When an YPtSi(101) slab (space group Pnma, No. 62) (outermost layer Y₂PtSi, subsurface Pt) is calculated with r2SCAN, the work function Φ is 2.97 eV.